First-principles data

ωB97M-V/C-PCM//B3LYP-D4 predicts that the wet-etch reaction in which aqueous F⁻ breaks the Si-H bond of a Si(GeH₃)(OH)₂-H cluster modeling SiGe (3 extra explicit H2O, [etchant] = 1 M, associative pathway) (remark: this method missed its lab check; the change with temperature is unreliable) has a log10 of the Eyring rate per bond in s⁻¹ (80 °C, 1 mol/L of etchant) of 2.5.
ωB97M-V/C-PCM//B3LYP-D4 predicts that aqueous-phase oxidation by the HO₂⁻ anion of the Ge–H bond in SiGe modeled as a GeH₂(SiH₃)–H cluster (oxidation in a single elementary step, 1 molar etchant, 3 more waters included explicitly) (remark: this method missed its lab check; the change with temperature is unreliable; B3LYP-D4 and ωB97M-V disagree, so the saddle may be misplaced; probably too high, as this functional overestimates saddles with a long O-O bond; ωB97M-V's barriers for Ge and SiGe are far above those from measured etch rates) has a log10 of the Eyring rate per bond in s⁻¹ (80 °C, 1 mol/L of etchant) of -9.9.
DLPNO-CCSD(T)/CBS//B3LYP-D4 plus ωB97M-V/SMD solvation predicts that the aqueous cleavage of the Al-O bond of [Al(H2O)5-OH2]³⁺ by water (water exchange in pure water, 3 additional explicit water molecules) (remark: this method missed its lab check; the change with temperature is unreliable; continuum solvation is poor at so high a charge; ωB97M-V's barriers on metals are below measured ones) has a log10 of the Eyring rate per bond in s⁻¹ (80 °C, in pure water) of 4.4 and a log10 of the Eyring rate per bond in s⁻¹ (160 °C, in pure water) of 6.0.
r2SCAN-D4/SMD//B3LYP-D4 gives the solution-phase Si-Si bond oxidation of SiH₂(OH)-SiH(SiH₃)₂ (Si cluster model, oxidizer: H₂O₂, solvent: water) (3 extra explicit H2O, [etchant] = 1 M, multistep oxidation pathway) (remark: this method missed its lab check; the change with temperature is unreliable) a log10 of the Eyring rate per bond in s⁻¹ (80 °C, 1 mol/L of etchant) of 2.8.
PBE0-D3(BJ)/SMD//B3LYP-D4 predicts that the scission of the Si-N bond of Si(OH)₃-NH₂ (a Si3N4 model cluster) by OH⁻ in aqueous solution (4 extra explicit H2O, [etchant] = 1 M, associative pathway) (remark: this method missed its lab check; the change with temperature is unreliable; ωB97M-V's Si-N barriers are far below those from measured etch rates) has a log10 of the Eyring rate per bond in s⁻¹ (80 °C, 1 mol/L of etchant) of 4.7.
LC-ωPBE-D3(BJ)/SMD//B3LYP-D4 predicts that the aqueous cleavage of the Si-N bond of Si(NH2)3-N(SiH3)2 (a cluster model of silicon nitride) by OH⁻ with N(CH3)4⁺ (3 further explicit waters, etchant at 1 mol/L, its parts already together, associative path) (remark: this method missed its lab check; the change with temperature is unreliable; ωB97M-V's Si-N barriers are far below those from measured etch rates) has a log10 of the Eyring rate per bond in s⁻¹ (80 °C, 1 mol/L of preassociated etchant) of 1.5.
ωB97M-V/C-PCM//B3LYP-D4 predicts that Al-Sb bond oxidation in an aqueous medium with Br₂ as the oxidizing agent (AlSb represented by an Al(OH)₂(H₂O)-SbH₂ cluster) (oxidation in a single elementary step, 1 molar etchant, 3 more waters included explicitly) (remark: this method missed its lab check; the change with temperature is unreliable; the metal has fewer neighbors than in many solids, so may react far more easily than its film; the metal may hold too few waters; ωB97M-V's barriers on metals are below measured ones) has a log10 of the Eyring rate per bond in s⁻¹ (80 °C, 1 mol/L of etchant) of 6.7.
r2SCAN-D4/SMD//B3LYP-D4 predicts that the aqueous cleavage of the Si-O bond of Si(CH3)3-OSi(OH)3 (a cluster model of a silylated oxide or low-k film) by NH3 (3 extra explicit H2O, [etchant] = 1 M, direct route, no adduct) (remark: this method missed its lab check; the change with temperature is unreliable) has a log10 of the Eyring rate per bond in s⁻¹ (80 °C, 1 mol/L of etchant) of -4.3.
ωB97M-V/C-PCM//B3LYP-D4 gives the aqueous cleavage of the B-N bond of B(OH)2-NHBH2 (a cluster model of boron nitride) by water (associative pathway in pure water, 3 extra explicit H2O) (remark: this method missed its lab check; the change with temperature is unreliable; a lower path may exist) a log10 of the Eyring rate per bond in s⁻¹ (80 °C, in pure water) of -6.7 and a log10 of the Eyring rate per bond in s⁻¹ (160 °C, in pure water) of -4.6.
ωB97M-V/C-PCM//B3LYP-D4 predicts that the Si(OH)₃-N(SiH₃)₂ + H2O reaction in aqueous solution (Si–N cleavage, silicon nitride cluster model) (associative pathway in pure water, 3 extra explicit H2O) (remark: this method missed its lab check; the change with temperature is unreliable; ωB97M-V's Si-N barriers are far below those from measured etch rates) has a log10 of the Eyring rate per bond in s⁻¹ (80 °C, in pure water) of -4.7 and a log10 of the Eyring rate per bond in s⁻¹ (160 °C, in pure water) of -3.4.
LC-ωPBE-D3(BJ)/SMD//B3LYP-D4 gives aqueous-phase acidic Si–Br hydrolysis with H₃O⁺ in a SiH(SiH₃)₂–Br cluster representing silicon after halogen etching (3 extra explicit H2O, [etchant] = 1 M, associative pathway) (remark: this method missed its lab check; the change with temperature is unreliable; probably too high, as the hydronium must stay beside the bond) a log10 of the Eyring rate per bond in s⁻¹ (80 °C, 1 mol/L of etchant) of 2.4 and a log10 of the Eyring rate per bond in s⁻¹ (160 °C, 1 mol/L of etchant) of 2.3.
LC-ωPBE-D3(BJ)/SMD//B3LYP-D4 gives NH₃-assisted hydrolysis of the Si–C bond in Si(OSiH₃)₃-CH₃ (a low-k organosilicate cluster model) in aqueous solution (3 extra explicit H2O, [etchant] = 1 M, associative pathway) (remark: this method missed its lab check; the change with temperature is unreliable) a log10 of the Eyring rate per bond in s⁻¹ (80 °C, 1 mol/L of etchant) of -14.8.
LC-ωPBE-D3(BJ)/SMD//B3LYP-D4 gives the aqueous cleavage of the Si-Cl bond of Si(OSiH3)(OH)2-Cl (a cluster model of SiO2 with leftover Cl) by HF (3 extra explicit H2O, [etchant] = 1 M, associative pathway) (remark: this method missed its lab check; the change with temperature is unreliable) a log10 of the Eyring rate per bond in s⁻¹ (80 °C, 1 mol/L of etchant) of 4.6.
ωB97M-V/C-PCM//B3LYP-D4 predicts that the aqueous cleavage of the Si-Si bond of SiH(OH)-SiH2 in the ring SiH(OH)(SiH2)4 (a cluster model of amorphous silicon) by F⁻ (3 extra explicit H2O, [etchant] = 1 M, associative pathway) (remark: this method missed its lab check; the change with temperature is unreliable) has a log10 of the Eyring rate per bond in s⁻¹ (80 °C, 1 mol/L of etchant) of 6.5.
r2SCAN-D4/SMD//B3LYP-D4 predicts that the HF-aided reaction of Si(NH₂)₃-NHSiH₃ (SiN cluster model) with liquid water to break the Si-N bond (3 extra explicit H2O, [etchant] = 1 M, associative pathway) (remark: this method missed its lab check; the change with temperature is unreliable; ωB97M-V's Si-N barriers are far below those from measured etch rates) has a log10 of the Eyring rate per bond in s⁻¹ (80 °C, 1 mol/L of etchant) of 7.8.
LC-ωPBE-D3(BJ)/SMD//B3LYP-D4 predicts that the aqueous-phase hydrolysis of the Ge-O linkage by water in the Ge(OH)F₂-OGe(OH)₃ cluster representing GeO₂ (associative pathway in pure water, 3 extra explicit H2O) (remark: this method missed its lab check; the change with temperature is unreliable) has a log10 of the Eyring rate per bond in s⁻¹ (80 °C, in pure water) of 9.1 and a log10 of the Eyring rate per bond in s⁻¹ (160 °C, in pure water) of 8.1.
ωB97M-V/C-PCM//B3LYP-D4 gives Si-O bond breaking by aqueous F⁻ etchant in the Si(OH)₃-OGa(OH)₂(H₂O) cluster model of Ga silicate (3 extra explicit H2O, [etchant] = 1 M, associative pathway) (remark: this method missed its lab check; the change with temperature is unreliable; a lower path may exist; the metal has fewer neighbors than in many solids, so may react far more easily than its film; the metal may hold too few waters; forms with a further bridge, which can be much lower, were left out) a log10 of the Eyring rate per bond in s⁻¹ (80 °C, 1 mol/L of etchant) of 3.2.
r2SCAN-D4/SMD//B3LYP-D4 predicts that the Si(NH₂)₂(OH)-NH₂ + H2O reaction in aqueous solution (Si–N cleavage, silicon nitride cluster model) (associative pathway in pure water, 3 extra explicit H2O) (remark: this method missed its lab check; the change with temperature is unreliable; ωB97M-V's Si-N barriers are far below those from measured etch rates) has a log10 of the Eyring rate per bond in s⁻¹ (80 °C, in pure water) of 5.7 and a log10 of the Eyring rate per bond in s⁻¹ (160 °C, in pure water) of 5.4.
PBE0-D3(BJ)/SMD//B3LYP-D4 gives splitting of Si(CH₃)₂F–OSiH₃ (a cluster mimicking low-k organosilica) at the Si–O bond by HF under aqueous conditions (3 extra explicit H2O, [etchant] = 1 M, associative pathway) (remark: this method missed its lab check; the change with temperature is unreliable) a log10 of the Eyring rate per bond in s⁻¹ (80 °C, 1 mol/L of etchant) of 0.9.
ωB97M-V/C-PCM//B3LYP-D4 predicts that the oxidation of the Si–Si bond in the silicon cluster model SiH₂(SiH₃)-SiH₃ by HO₂⁻ in aqueous solution (3 extra explicit H2O, [etchant] = 1 M, multistep oxidation pathway) (remark: this method missed its lab check; the change with temperature is unreliable) has a log10 of the Eyring rate per bond in s⁻¹ (80 °C, 1 mol/L of etchant) of 5.3.
PBE0-D3(BJ)/SMD//B3LYP-D4 predicts that the aqueous cleavage of the Si-O bond of Si(OSi(OH)3)F2-OSi(OH)3 (a cluster model of SiO2) by HF with H3O⁺ (1 M pre-complexed etchant, +3 explicit H2O, associative route) (remark: this method missed its lab check; the change with temperature is unreliable) has a log10 of the Eyring rate per bond in s⁻¹ (80 °C, 1 mol/L of preassociated etchant) of 4.0.
LC-ωPBE-D3(BJ)/SMD//B3LYP-D4 gives H₃PO₄-assisted hydrolysis of the Si–O bond in Si(CH₃)₃-OSiH₃ (a low-k organosilicate cluster model) in aqueous solution (3 extra explicit H2O, [etchant] = 1 M, direct route, no adduct) (remark: this method missed its lab check; the change with temperature is unreliable) a log10 of the Eyring rate per bond in s⁻¹ (80 °C, 1 mol/L of etchant) of -3.6 and a log10 of the Eyring rate per bond in s⁻¹ (160 °C, 1 mol/L of etchant) of -2.4.
ωB97M-V/C-PCM//B3LYP-D4 gives the aqueous cleavage of the Si-H bond of Si(SiH3)(SnH3)(OH)-H (a cluster model of SiGeSn) by water (3 further explicit waters, in pure water, direct path with no adduct) (remark: this method missed its lab check; the change with temperature is unreliable) a log10 of the Eyring rate per bond in s⁻¹ (80 °C, in pure water) of -6.0 and a log10 of the Eyring rate per bond in s⁻¹ (160 °C, in pure water) of -4.1.
LC-ωPBE-D3(BJ)/SMD//B3LYP-D4 gives the H₂SO₄-aided reaction of Si(OH)₃-N(SiH₃)₂ (SiN cluster model) with liquid water to break the Si-N bond (1 M pre-complexed etchant, +3 explicit H2O, associative route) (remark: this method missed its lab check; the change with temperature is unreliable; ωB97M-V's Si-N barriers are far below those from measured etch rates) a log10 of the Eyring rate per bond in s⁻¹ (80 °C, 1 mol/L of preassociated etchant) of 3.6 and a log10 of the Eyring rate per bond in s⁻¹ (160 °C, 1 mol/L of preassociated etchant) of 3.3.